A (10-11) slab of AlB2-type magnesium diboride was studied in r²SCAN, where its electron work function equals 3.55 eV.
Within PBE, a (010) slab of BaPtCd2 in Cmcm is found to have an electron work function of 2.32 eV.